Simulation summary

Cl₉Cs₃PbSr₂ (P3̄m1) by PET-OMAD-S (machine-learned potential) → volume 35 Å³/atom
Ba₃BiGaO₂Sr₃ (P4̄m2) by r2SCAN+rVV10 → volume 29 Å³/atom
Mn6AlGaC2 (Fm-3m) by r²SCAN (remark: doubtful) → volume 13 Å³/atom
InSe (Pnnm) by PET-OMat-S (machine-learned potential) (remark: doubtful: it relaxed to a cell whose proportions differ from the given one's by over 8%) → volume 29 Å³/atom